Crystal & Space group & Case & Method & Cohesion energy [eV atom⁻¹] & measured \\
\hline
WOF4 & #2 & geometry optimized at the r²SCAN+rVV10 level & RPA & 4.85 & - \\
Heusler Co2FeGe & #225 & - & r2SCAN+rVV10 & 4.97 & - \\
Sr2AlNbO6 & #225 & - & DFT (r2SCAN) & 6.36 & - \\
LiSrBO3 & #14 & - & r2SCAN+rVV10 & 5.96 & - \\
rhombohedral perovskite CsGeCl3 & - & - & r2SCAN+rVV10 & 3.35 & - \\
α-AlH3 & - & using the r²SCAN-relaxed structure & diffusion Monte Carlo & 2.73 & cohesive energy 2.67 eV per atom \\
matlockite-type LaOCl & - & - & DFT (r2SCAN) & 6.20 & - \\
CoB & #62 & - & DFT (r2SCAN) & 5.72 & - \\
SrMgSnSe4 & #43 & - & DFT (r2SCAN) & 3.70 & - \\
stannite Cu2CoSnS4 & - & - & DFT (r2SCAN) & 3.92 & - \\
rhombohedral Bi2Te3 & #166 & - & DFT (r2SCAN) & 2.54 & cohesive energy 2.34 eV per atom (heats of formation) \\
Cs2HgCl4 & #62 & - & DFT (r2SCAN) & 2.68 & - \\
RbFeMo2O8 & #164 & - & DFT (r2SCAN) & 5.37 & - \\
chalcopyrite LiInTe2 & - & - & r2SCAN+rVV10 & 3.07 & - \\
TaPt3 & #11 & using the r²SCAN-relaxed structure & RPA & 6.96 & - \\
FeSi-type ReSi & - & - & DFT (r2SCAN) & 6.40 & - \\
K3YF6 & P21/c & - & DFT (r2SCAN) & 4.77 & - \\
KY(TeO3)2 & #62 & - & r2SCAN+rVV10 & 4.82 & - \\
ZnSc2S4 & #227 & - & DFT (r2SCAN) & 4.88 & - \\
CaMgSi & #62 & - & DFT (r2SCAN) & 3.33 & - \\
fluorite-type BaF2 & - & using the r²SCAN-relaxed structure & RPA & 5.21 & cohesive energy 5.297 eV per atom \\
ScAu2 & #139 & - & r2SCAN+rVV10 & 4.82 & - \\
tetragonal Mn2Sb & - & using the r²SCAN-relaxed structure & RPA & 2.79 & - \\
Cs5P5Se12 & #81 & - & DFT (r2SCAN) & 3.06 & - \\
TlPbI3 & #63 & - & r2SCAN+rVV10 & 2.70 & - \\
WB4 & #194 & - & r2SCAN+rVV10 & 6.97 & - \\
K2NiF4-type Sr2TiO4 & - & using the r²SCAN-relaxed structure & diffusion Monte Carlo & 5.92 & - \\
TiFe & Pm-3m & - & DFT (r2SCAN) & 4.90 & - \\
tetragonal BaMoO4 & - & - & r2SCAN+rVV10 & 6.06 & - \\
rutile GeO2 & #136 & - & DFT (r2SCAN) & 4.97 & cohesive energy 340.9 kcal/mol (rutile) \\
monoclinic Fe4Al13 & - & - & r2SCAN+rVV10 & 4.24 & - \\
fluorite CdF2 & Fm-3m & - & r2SCAN+rVV10 & 3.56 & cohesive energy 3.32 eV per atom (heats of formation) \\